According to DD-PBE0 on HSE06 geometries, Mg on Ga's site next to P on N's site in wurtzite GaN in P63mc (charge 0, spin 1/2, about C3v symmetry, nucleus: P with 3 Ga at 2.23 Å and 1 Mg at 2.49 Å, part of the defect and with the most spin) (remark: the isotropic part lacks core polarization) has an isotropic ³¹P hyperfine coupling a of 141 MHz and an axial ³¹P hyperfine coupling b (A∥ = a + 2b) of 208 MHz.
According to HSE06 hybrid DFT, Si on Ga's site next to a vacancy of Ga in zinc-blende GaP in F-43m (charge +1, spin 3/2, about Cs symmetry, nucleus: P with 3 Ga at 2.34 to 2.37 Å, 3.92 Å from the atom with the most spin, mean of 2 alike) (remark: the ground state is unsure; the isotropic part lacks core polarization) has an isotropic ³¹P hyperfine coupling a of 134 MHz and an axial ³¹P hyperfine coupling b (A∥ = a + 2b) of 68.1 MHz.